Simulation summary

Al(CH3)2Cl* → Al(CH3)Cl* + CH3* on the (110) face of CoAl, Al/Co-terminated, with 6.6 CH3 nm⁻² preadsorbed, supercell area of 0.91 nm²
functional: optB88-vdW//rev-vdW-DF2
remark: the same calculation in rev-vdW-DF2 missed its lab check on clean surfaces' barriers; the layer rearranges into a higher form than its reference, and a lower one may exist; an adsorbed state may be short-lived; the barrier may be too high, as the path starts above the reactants' lowest state; the saddle has no imaginary mode on a rigid slab
Ea from the adsorbed reactant: 1.02 eV

monoclinic hafnia, C–W complex (C_{O}–W_{Hf}), charge +1, spin 1/2, on the O site with 4 Hf at a mean 2.20 Å, about C1 symmetry, nucleus: Hf with 6 O at 2.03 to 2.23 Å and 1 C at 2.44 Å, 2.44 Å from the atom with the most spin
functional: PBEsol on HSE06 geometries
remark: this charge is never the stable one
site spin magnetisation (Voronoi-cell integration): 0.045 electrons

the reactant complex of the gas-phase oxidative addition NbCp(CO)3 + CH3CH2I → Nb(C2H5)CpI(CO)3, singlet
functional: ωB97X-D3(BJ)
entropy relative to the separated reactants at 298 K and 1 bar: -178.4 J/(mol K)
total Hirshfeld charge of the reactant 1 fragment: -0.23 e

orthorhombic TiSi2 (titanium disilicide) (space group #70), free-standing (010) slab, 1.24 nm thick,, at 300 K with current in the [10-1] direction, ordered chlorine adatoms on the upper surface at 4.9 per nm², 18 atomic planes, both surfaces ending in silicon and cut 0.72 Å above the nearest underlying titanium plane, axes a, b, c in order of increasing length
functional: RPBE on rescaled r²SCAN geometries
remark: not checked against measurements
ballistic Landauer conductance per width: 5.63 G₀/nm
ballistic conductance normalised to cross-sectional area: 0.350 ×10¹⁵ S/m²
ballistic conductance per unit area relative to bulk: 0.608
bulk-normalized conductivity (CRTA, same τ as bulk): 0.393
fraction of the adsorbate-free film's ballistic conductance along the same lattice direction: 0.767

amorphous InGaZnO_x (In/Ga/Zn molar ratio 1/1/2), O atom (bonded to 3 In and 1 Zn; 3.08 Å from the defect) at an O vacancy (charge +2; the missing O was bonded to 4 In; nearest metals In at 2.3 Å, In at 2.4 Å, In at 2.4 Å, Zn at 2.8 Å and In at 3.3 Å)
functional: HSE06 on r²SCAN geometries
remark: such values missed their lab check; a learned potential made the glass; includes a lasting rearrangement of the glass
¹⁷O NMR quadrupolar coupling parameter C_Q: 2.99 MHz

gas-phase dissociative electron attachment e⁻ + SeH(OSiMe3) → Se(OSiMe3)⁻ + H
functional: ωB97M-V//ωB97X-D3(BJ)
remark: not checked against measurements
reaction threshold energy from thermochemistry at 0 K: 0.92 eV

V2N (space group P-31m), C migration by the interstitial mechanism, on the way C takes a site of N and pushes that atom out
functional: r²SCAN+rVV10 on rescaled r²SCAN geometries
remark: not checked against measurements; the lowest interstitial has a host atom off its site, which may take a high barrier to reach; in the undisturbed crystal it would dissolve less, bind to vacancies more strongly and perhaps move faster
diffusion barrier along [001] without ZPE correction: 2.62 eV
migration energy Em along [001] including r2SCAN ZPE: 2.61 eV

bare Ir(111) surface, band of the symmetric C-H stretch of CH2 bonded to C and Ir (one mode per cell) at the reacting site after the step Ru(EtCp)2 → C14H17Ru* + H* (Ru(EtCp)2 dissociates at a C-H bond of an ethyl's CH3), 1.0 nm² surface cell
functional: GGA-PBEsol
remark: not checked against measurements; the product may have lower forms
infrared intensity per cell for polarization perpendicular to the surface: 0.1 km/mol

solid Sc(C12H19N2)(C5H5)2 (C12H19N2 has SMILES CC(C)N=C([N-]C(C)C)C1=CC=CC1), hypothetical molecular crystal isostructural with its yttrium counterpart, space group P21/c, 4 formula units per primitive cell
functional: rev-vdW-DF2
ρ_calc: 1.246 g/cc
unique-axis length: 28.722 Å

SiO2 on Si(001), Si atom (bonded to 3 Si at 2.31 to 2.34 Å and 1 In at 2.52 Å; bonded to the added In; 5.2 Å into the Si from the interface) at In on Si's site with added H (charge 0; 3.2 Å into the Si from the interface) in a stack
functional: r²SCAN ΔSCF on HSE06 geometries
remark: atoms' shifts narrowly missed their lab check; one small model of the interface; the frozen core made Si's shifts 12% too large in test molecules
Si 2p binding energy shift with respect to the same atom without the defect: -0.40 eV

attack of HF2⁻ in water that breaks the Si-Si bond of Si(OSiH3)(SiH3)2-SiH3 (a model cluster for native-oxide-covered silicon), 3 extra explicit H2O, [etchant] = 1 M, associative alternative to the lowest pathway found
functional: PBE0-D3(BJ)/SMD//B3LYP-D4
remark: this method missed its lab check
ΔG‡(25 °C, largest rise from reactants or any earlier minimum): 91.7 kJ/mol

reaction Ni(dmap)2* → Ni(CH3N(CH3)CH2C(CH3)O)(dmap)* + H* on Al/Ni-terminated NiAl(110) precovered with 4.9 Al(CH3) per nm², 1.64 nm² cell, dmap: 1-dimethylamino-2-propoxide
functional: r²SCAN+rVV10//rev-vdW-DF2
remark: the same calculation in rev-vdW-DF2 missed its lab check on clean surfaces' barriers; the barrier may be too high, as the path starts above the reactants' lowest state; any barrier to entering the layer is left out
ETS relative to the gas-phase reactant: -0.14 eV

α-cristobalite SiO2(101) with 4.9 single silanols per nm², Sb atom (in C3H9ClSbSeSi; bonded to Cl and Se, and to O of the surface) of the adsorbed product of the step O-SbCl2* + Se(SiMe3)2 → O-SbCl(Se(SiMe3))* + SiMe3Cl (earlier: SbCl3 binds at O-H and loses Cl as HCl), coverage 0.61 per nm²
functional: HSE06 ΔSCF on r²SCAN+rVV10 geometries
remark: its lab check passed, but had no case like this; its calibration, in a metal, may not carry over; the product may have lower forms; less sure, as electrons probably drifted into a level that the hole pulls down
Sb 3d5/2 binding energy (referenced to the vacuum level of the adsorbate-free surface, calibrated to one measured line): 536.11 eV

cubic Y2O3 (space group Ia-3), Mn on Y's site, on the Y site with 6 O neighbours at a mean 2.28 Å, net spin 3 μB at charge +1 and 4 μB at charge 0
functional: HSE
remark: the host also self-traps holes; such barriers missed their lab check, and real ones can be far lower
ΔEb for hole capture, q = 0 (classical, from potential energy curves along the configuration coordinate): 0.05 eV
nonradiative hole capture barrier in the Marcus approximation, charge state 0 before capture: 0.02 eV

gaseous LaCl2(OiPr), name: dichloro(isopropoxo)lanthanum
functional: binary-encounter-Bethe (BEB) theory on G0W0 levels//ωB97X-D3(BJ)
remark: not checked against measurements
maximum total electron ionization cross section σ_max: 23.2 Å²
electron energy at the peak of the ionisation cross section: 71 eV

the gas-phase protolysis Ti(N(CH3)2)2Cl2 + CH3OH → Ti(N(CH3)2)2(CH3O)Cl + HCl
functional: ωB97X-D3(BJ)
molar reaction entropy ΔrS at T = 298 K and p = 1 bar: -17.0 J/(mol K)
ΔZPE of reaction: -11.4 kJ/mol

tetragonal WSi2 (tungsten disilicide) (space group #139), N at an interstitial site, energetically preferred site, N with 2 Si and 2 W neighbors
functional: r²SCAN
net Bader charge of nitrogen: -2.13 e
nitrogen atomic volume V from Bader partitioning: 9.9 Å^3

GeH2(SiH3)-H + H2O2 + F⁻ in water, oxidation at the Ge-H bond (cluster model of SiGe), extra explicit H2O: 3, etchant: 1 M and preassociated, oxidation: single-step
functional: LC-ωPBE-D3(BJ)/SMD//B3LYP-D4
remark: this method missed its lab check
Gibbs free energy of the reactant complex relative to the separated reactants at 25 °C: 23.7 kJ/mol
relative Gibbs energy of the TS referenced to separated reactants (Ge-O forms, H-O forms, Ge-H breaks, O-O breaks, H transfers, 25 °C): 189.6 kJ/mol
ΔG of the product complex vs. separated reactants (25 °C): -347.0 kJ/mol

amorphous In-Ga-Zn oxide (In:Ga:Zn = 1:2:1), Ga atom (bonded to 4 O; 3.20 Å from the defect) at an O vacancy with one H 3.3 Å away (charge -1; as H on metal; the missing O was bonded to 2 Ga and 1 Zn; the metals nearest to the vacant site are In at 1.5 Å, Ga at 1.8 Å, Zn at 2.1 Å, In at 3.2 Å and Ga at 3.3 Å)
functional: r²SCAN
remark: such values missed their lab check; a learned potential made the glass; metals trap two of the electrons, and in HSE06 such forms are almost never as stable as charge +1
NQCC C_Q for Ga-71: 9.6 MHz
asymmetry ηQ of the quadrupole coupling tensor: 0.87

amorphous InGaZnO_x (In/Ga/Zn molar ratio 2/1/1), In atom (with a share of the trapped electrons; neighbours O at 2.07, 2.12, 2.17, 2.22 and 2.46 Å; nearest metal In at 2.82 Å; 2.6 Å from the defect) at an O vacancy (charge 0; the missing O was bonded to 2 In, 1 Ga and 1 Zn; nearest metals Ga at 2.2 Å, Zn at 2.2 Å, In at 2.3 Å, In at 2.6 Å and In at 3.0 Å)
functional: r²SCAN ΔSCF
remark: not checked against measurements; a learned potential made the glass; includes a lasting rearrangement of the glass
EB(In 3d) − ⟨EB(In 3d, defect-free film)⟩: -0.44 eV

InGaZnO4 (amorphous, quench rate = 270 K/ps), In atom (bonded to 5 O; 2.60 Å from the defect) at interstitial H (charge +1; as a hydroxyl; nearest metals Zn at 2.6 Å, In at 2.6 Å, In at 2.7 Å, Zn at 2.9 Å and Ga at 3.2 Å)
functional: LAK on r²SCAN geometries
remark: such values missed their lab check, which had only other elements; a learned potential made the glass; includes a lasting rearrangement of the glass; the sign means little, as η is near 1
quadrupole coupling constant C_Q of ¹¹⁵In: 109 MHz

non-crystalline GeSe2, one N2 molecule, min.-energy site, 1 cell, d(center–nearest atom) = 3.61 Å in pristine glass, min. contact d(N···Se) = 3.53 Å
functional: r²SCAN+rVV10
remark: not checked against measurements; a learned potential made the glass
dissolution energy (referenced to the free gas, negative if favorable): -0.23 eV
zero-point energy (ZPE) contribution to the energy of solution: 0.02 eV

wurtzite aluminum nitride, Sc–N complex (Sc_{Al}–N_{i}), charge +1, spin 1, about Cs symmetry, nucleus: N with 1 N at 1.26 Å, 2 Al at 1.91 Å and 1 Sc at 2.44 Å, part of the defect, 1.26 Å from the atom with the most spin
functional: HSE
isotropic hyperfine parameter A_iso of ¹⁴N: 8.59 MHz
dipolar hyperfine coupling T of ¹⁴N (A∥ = A_iso + 2T): -9.79 MHz
¹⁴N quadrupole coupling constant e²qQ/h: -1.37 MHz
asymmetry of the EFG tensor: 0.56
site spin magnetisation (Voronoi-cell integration): 0.696 electrons
integrated s spin density inside the atomic PAW sphere: 0.014 electrons

non-crystalline Sc2O3, one Kr atom
functional: rev-vdW-DF2 on r²SCAN+rVV10 geometries
remark: not checked against measurements; a learned potential made the glass
E(host + gas) − E(host) − E(free gas) at the most stable site (median of 5 cells): 2.74 eV

[WO2F2(OH)(H2O)]⁻/[WOF2(OH)3]²⁻ redox couple in water
functional: r²SCAN-D4/SMD//B3LYP-D4 with no outer waters and a literature proton hydration energy
remark: the same calculation in ωB97M-V/SMD missed its lab check; the method's mean absolute error on like measurements is 0.26 V
standard half-cell reduction potential versus SHE: -1.52 V

a-InGaO (In:Ga = 2:1), O atom (neighbours Ga at 1.86 Å (which has 4 O), Ga at 1.90 Å (5 O), In at 2.28 Å (6 O), In at 2.45 Å (6 O)), defect-free quenched configuration #2, spectral broadening 1 eV, measured ZnO peak used as the energy calibration standard
functional: r²SCAN with half a core hole
remark: such values missed their lab check; a learned potential made the glass
O K-edge onset energy (σ = 0.25 Mb): 532.51 eV
normalized first moment of the O K-edge XAS spectrum over 528–548 eV: 538.96 eV
location of the 1st of 2 maxima in the O K-edge absorption cross-section: 535.7 eV
O K-edge absorption peak energy (2nd of 2 peaks): 538.5 eV

monoclinic gallium(III) oxide, Al–Ti complex (Al_{Ga}–Ti_{Ga}), charge +1, on the Ga site with 6 O at 1.94 to 2.07 Å, atom: Al with 6 O at 1.87 to 2.01 Å, part of the defect
functional: HSE06 ΔSCF on r²SCAN geometries
remark: such values missed their lab check, which had only other elements
Al 2p BE shift referenced to the aluminum-on-gallium defect with charge 0: 0.51 eV

2HF-mediated cleavage of the Si–N bond in the SiO_xN_y cluster Si(OSiH3)2(NH2)–NHSiH3 in aqueous solution, reactants plus 3 explicit H2O, preformed etchant complex conc. 1 M, associative mechanism
functional: LC-ωPBE-D3(BJ)/SMD//B3LYP-D4
remark: this method missed its lab check; probably overstates the barrier, as another protonated group would leave first; rough, as its top isn't a saddle; ωB97M-V's Si-N barriers are far below those from measured etch rates
ΔG‡(25 °C, largest rise from reactants or any earlier minimum): 28.4 kJ/mol
log10 of the per-bond transition state theory rate in s⁻¹ at 25 °C with 1 M preformed etchant complex: 7.8

oxygen interstitial (O_i) in amorphous Ga-Zn oxide with Ga:Zn = 1:2, site-averaged value
functional: DD-PBE0
remark: a learned potential made the glass; not checked against measurements, and a related check on crystals missed
E_CBM - E(0/−2): 1.85 eV
E(0/−2) - E_VBM: 2.13 eV

surface reaction N2O_ads → NO_ads + N_ads on Ru(0001) with 2.9 × 10¹⁴ cm⁻² of preadsorbed CH2CHCH2, supercell area of 1.02 nm²
functional: rev-vdW-DF2
remark: this method missed its lab check on clean surfaces' barriers
Ea from the adsorbed reactant: 0.15 eV
Ea of the reverse step, with the products adsorbed apart as the reference: 2.19 eV
ETS relative to the gas-phase reactant: -1.41 eV

amorphous In-Ga-Zn oxide (In:Ga:Zn = 2:1:2), O atom (bonded to 3 In and 1 Zn; 2.82 Å from the defect) at an O vacancy (charge 0; the missing O was bonded to 3 In and 1 Zn; nearest metals In at 1.7 Å, Zn at 1.8 Å, In at 2.1 Å, In at 2.6 Å and Zn at 3.5 Å)
functional: LAK on r²SCAN geometries
remark: such values missed their lab check; a learned potential made the glass
¹⁷O NMR quadrupolar coupling parameter C_Q: -2.57 MHz

non-crystalline MgSiO3, reaction Si-O + H2 → Si-H + H-O of one molecule with one Si-O bond, at a representative 1.68 Å Si–O bond, with the attacked Si coordinated by 4 O, and the leaving O by 2 Si and 1 Mg at 90° and 154° to that bond
functional: r²SCAN+rVV10
remark: a learned potential made the glass
change in zero-point energy on forming the prereaction complex from the gas-phase molecule and the empty glass: 0.11 eV
zero-point energy correction to the transition-state energy relative to the free gas and the empty glass: 0.16 eV